Computed values

Within r2SCAN with half a core hole, an O atom (neighbours Ga at 1.85 Å (which has 4 O), Zn at 1.88 Å (4 O), In at 2.09 Å (5 O)) in amorphous In-Ga-Zn-O (In:Ga:Zn = 1:2:1) (quenched configuration 8, free of defects, after an energy-lowering rearrangement, broadening width 1 eV, measured ZnO peak used as the energy calibration standard) (remark: not checked against measurements; a learned potential made the glass) is found to have a σ_peak (O K-edge absorption, 1st of 4 peaks) of 1.08 Mb, an oxygen K-edge photoabsorption cross section at peak 2 of 4 of 1.01 Mb, a photoabsorption cross-section σ at the 3rd of 4 O K-edge peaks of 1.04 Mb and an absolute height of the 4th of 4 oxygen K-edge XAS peaks of 0.45 Mb.
Within r2SCAN+rVV10, α-PbO2-type TiO2 with 1 In for Ti and 1 F for O in 16 formula units (lowest arrangement found, stress-free) (remark: this method missed its lab check; these methods wrongly put other TiO2 phases below rutile; the α-PbO2-type cell's phonons weren't tested) is found to have an energy difference ΔE relative to the rutile structure of -21.8 meV per formula unit.
CHCHCCH(O)CH2CH2CC adsorbed on Ir(100) was studied in r2SCAN+rVV10//rev-vdW-DF2 (remark: the same calculation in rev-vdW-DF2 missed its lab check), where its E_form (ref. CH₄(g), H₂O(g), H₂(g)) equals 6.64 eV.
C on N's site beside a vacancy of N in free-standing monolayer h-BN was studied in r2SCAN+rVV10, where its charge state with the lowest formation energy at midgap EF equals 0.00 e.
the aqueous-phase reaction of Al(OH)₂(NHAlCl₂(H₂O))(H₂O) with HCl to give Al(OH)₂(NH₂)(H₂O) and AlCl₃(H₂O) (pure water as a continuum only, non-dissociated solutes at 1 mol/L) was studied in r2SCAN-D4/SMD//B3LYP-D4 (remark: checked against only a few measurements), where its free-energy change ΔG from reactants to products at 25 °C equals -50.9 kJ/mol.
Within LAK on r2SCAN geometries, an O atom (bonded to 3 Ga; 3.91 Å from the defect) at interstitial H (charge +1; as a hydroxyl; nearest metals Ga at 2.4 Å, In at 2.6 Å, Ga at 2.7 Å, Ga at 2.9 Å and Ga at 3.0 Å) in In-Ga-O in the amorphous phase (In:Ga at. ratio 1:5) (remark: such values missed their lab check; a learned potential made the glass) is found to have an oxygen-17 quadrupolar coupling C_Q of 6.04 MHz.
Within r²SCAN, O on Si's site at the 30° Shockley partial in Si in Fd3̄m (Burgers vector 1/6⟨112⟩, line along ⟨110⟩, glide plane (111), core structure: glide set, with its core atoms paired along the line, one defect per 15.4 Å of line) (remark: this method missed its lab check) is found to have a binding energy to the dislocation in charge state 0 (positive = attractive) of 1.74 eV.
A surface Hf atom (bonded to 6 O; 1.7 Å below the adsorbate-free surface's top heavy atom) beside adsorbed atomic O on aminated monoclinic HfO2(001), with 3.8 bridging NH2 and 3.8 bridging OH per nm² (coverage 0.95 per nm²) was studied in HSE06 ΔSCF on r2SCAN+rVV10 geometries (remark: its lab check passed, but had no case like this; the surface is metastable, as it has a lower form; at best metastable, as a reacted form is lower; a bond of the surface opens; less sure for a transition metal in a compound), where its Hf 4f7/2 relative binding energy (substrate line set to zero) equals 0.12 eV.
A Si atom (bonded to 3 O at 1.66 to 1.69 Å and 1 Ti at 2.87 Å; 1.1 Å from the defect's centre; 3.0 Å into the amorphous SiO2 from the electrode's outer plane) at an O vacancy (2.0 Å into the amorphous SiO2 from the electrode's outer plane) in a stack of metal-insulator-metal stack of amorphous HfO₂ and amorphous SiO₂ with TiN(001) electrodes (oxygen excess of 1.7 nm⁻²) was studied in PBEsol ΔSCF on r2SCAN geometries (remark: atoms' shifts narrowly missed their lab check; one small model of the interface; the stack has a lower, rebuilt form; the oxide's binding energies are probably too high), where its Si 2p core-electron binding energy (CEBE) from the Fermi level, with one-line calibration to experiment equals 101.11 eV.
Ni(iPr-amd)2 adsorbed on Ni/Si-terminated NiSi(111) precovered with 0.6 iPr-amd per nm² (1.54 nm² cell, iPr-amd: N,N'-diisopropylacetamidinate) was studied in r2SCAN+rVV10//rev-vdW-DF2 (remark: the same calculation in rev-vdW-DF2 missed its lab check on clean surfaces; the surface itself rearranges), where its Ead (negative = bound) equals -2.65 eV.
An O atom (bonded to 1 In and 2 Ga; 2.74 Å from the defect) (the lower in shift of 2 such) at interstitial H (charge -1; as H on metal; nearest metals In at 1.9 Å, In at 2.0 Å, Ga at 3.0 Å, Ga at 3.2 Å and In at 3.4 Å) in amorphous In-Ga-Zn-O (In:Ga:Zn = 2:3:1) was studied in r²SCAN (remark: not checked against measurements; a learned potential made the glass; the structure isn't a minimum in HSE06; usually not the lowest form at this charge; without the cell's charged background, about 0.2 eV higher per unit of positive charge; with the core hole its sign may differ), where its initial-state ΔBE(O 1s) vs. the O mean in the defect-free film equals -0.05 eV and its defect-induced initial-state shift in the O 1s binding energy of the same atom equals -0.07 eV.
The band of the Zn-C stretch of CH2 bonded to C and Zn (mixed with the Ga-O stretch of O bonded to Ga, In and Zn; one mode per cell) at the reacting site before the step O-H* + O-ZnEt* → (O)2Zn* + C2H6 (earlier: ZnEt2 binds at O-H and loses Et as C2H6) on a-InGaZnO₄ with 6.9 surface OH sites per nm² (in-plane cell area of 1.2 nm²) was studied in PBEsol (remark: one small patch, and a learned potential made the glass), where its mean bond distance of the stretching bonds equals 1.922 angstrom.